According to r²SCAN, a Ga atom (with a share of the trapped electrons; neighbours O at 1.86, 1.90 and 1.91 Å; nearest metal Zn at 2.40 Å; 1.45 Å from the defect) at an O vacancy (charge 0; the missing O was bonded to 1 Ga and 3 Zn; nearest metals Ga at 1.4 Å, Zn at 1.7 Å, Zn at 2.0 Å, Zn at 2.3 Å and Zn at 3.4 Å) in amorphous GaZnO_x (Ga/Zn = 1/5) (remark: such values missed their lab check; a learned potential made the glass) has a nuclear quadrupole coupling constant C_Q of ⁷¹Ga of -13.1 MHz and an EFG tensor asymmetry of 0.15.
According to PBEsol ΔSCF on r2SCAN+rVV10 geometries, a surface Co atom (bonded to 9 Co, and to S of the adsorbate; 0.1 Å above the adsorbate-free surface's top heavy atom; one of 3 alike) beside reacted SOCl2 (split into S (on Co), O (on Co) and 2 × Cl (on Co)) on clean (0001) surface of cobalt (areal coverage of 1.19 per square nanometer) (remark: other products may be lower; about the mean of a spin-split line) has a Co 2p3/2 CLS relative to the substrate component of -0.13 eV.